PBEsol gives a substitutional Mg impurity at the Li site in Li2BaAs2 (I4/mmm) (1 in 18) a computed energy gap between occupied and unoccupied states of 0.000 eV.

PBEsol+DMFT gives a neutral Pd vacancy (site 1 of 3) in Fe4PtPd3 (Cmmm) (32-atom cell) a long-time d-shell moment in the paramagnet (maximum over sites) of 2.807 μ_B and a maximum instantaneous local moment of a d shell of 2.955 μ_B.

PBEsol predicts that WPt3 (0001) (P6_3/mmc) (9.2 Å film) has a γ_surf of 2.02 J/m².

PBEsol predicts that a substitutional Mn impurity at the Ni site in Ti4NiCu (P4/mmm) (1 in 4) has a substitution energy of 0.42 eV.

PBEsol gives Zn2Ge3O8 (100) (C2/m) (4.8 Å film) an ionization energy of 6.53 eV.

HSE06 predicts that a (010)-oriented slab of VHf3NbC5 (about 9 Å thick (on the ordered crystal's own axes), with W for the outermost Nb) has a DOS near EF (about ±0.2 eV) of 0.227 states/eV per atom.

HSE06 gives CaWO4 (100) (I4_1/amd) (3.7 Å film) a computed direct band gap of 6.149 eV.

PET-MAD-S 1.6 (machine-learned potential) predicts that Ta7In (Cmmm) has a Hill shear modulus of 54.59 GPa, a modulus of elasticity (Hill average) of 146.4 GPa and a polycrystalline Poisson's ratio ν (Hill average) of 0.341.